Formula; Space group; Method; Result; experiment
lonsdaleite Si; -; PET-OMat-S (machine-learned potential); "elastic constant C44 54.64 GPa; Hill-averaged Poisson ratio 0.220; empirically predicted hardness HV 9.566 GPa; isotropic aggregate VP 8.788 km/s; shear sound speed (polycrystalline) 5.267 km/s; θD from the mean sound velocity 634.7 K"; "Si (Fd-3m): longitudinal speed of sound 8.95 km/s (298 K, isotropic average from elastic moduli), transverse speed of sound 5.35 km/s (298 K, isotropic average from elastic moduli); Si (amorphous): Poisson's ratio 0.22 (298 K); Si (diamond, Fd-3m): Knoop hardness 11.28 GPa (300 K), Debye temperature 640 K (300 K)"
CrN2Ta; P3m1; MACE-MPA-0 (machine-learned potential); "elastic constant C44 66.97 GPa; Hill-averaged Poisson ratio 0.353; isotropic aggregate VP 5.540 km/s; shear sound speed (polycrystalline) 2.643 km/s; θD from the mean sound velocity 397.7 K"; -
AsBGaSb; P3m1; DFT-PBEsol; elastic constant C44 -17.83 GPa; -
Ru3Co2Ni; P-3m1; PET-OMat-S (machine-learned potential); "elastic constant C44 39.74 GPa; Hill-averaged Poisson ratio 0.413; isotropic aggregate VP 5.217 km/s; shear sound speed (polycrystalline) 2.012 km/s; θD from the mean sound velocity 293.2 K"; -
AsMoSi; P4/nmm; MACE-MPA-0 (machine-learned potential); "elastic constant C44 97.07 GPa; Hill-averaged Poisson ratio 0.308; isotropic aggregate VP 6.457 km/s; shear sound speed (polycrystalline) 3.400 km/s; θD from the mean sound velocity 454.4 K"; -
PtCuAl; P3m1; PET-OMat-S (machine-learned potential); "elastic constant C44 53.81 GPa; Hill-averaged Poisson ratio 0.348; isotropic aggregate VP 4.346 km/s; shear sound speed (polycrystalline) 2.097 km/s; θD from the mean sound velocity 288.8 K"; -
6H-CSi; -; PET-OMAD-S (machine-learned potential); "elastic constant C44 150.6 GPa; Hill-averaged Poisson ratio 0.176; empirically predicted hardness HV 26.55 GPa; isotropic aggregate VP 11.79 km/s; shear sound speed (polycrystalline) 7.394 km/s; θD from the mean sound velocity 1112 K"; "C44 168 GPa (6H, single crystal, 298 K, mixed polytype specimen, predominantly 6H), Poisson's ratio 0.16 (α (mainly 6H), ceramic, pressureless sintered with B, residual graphite, density 3.163 g/cm3, ultrasonic wave speeds), Knoop hardness 2480 kgf/mm² (6H), longitudinal speed of sound 13300 m/s (6H, 300 K, ultrasonic resonance), Debye temperature 1200 K (6H, 300 K); CSi (phase not stated): transverse speed of sound 7.74 km/s (ceramic, CSi-B grade, density 3.23 g/cm3)"
Al3InO6; R3; MACE-MPA-0 (machine-learned potential); elastic constant C44 98.89 GPa; -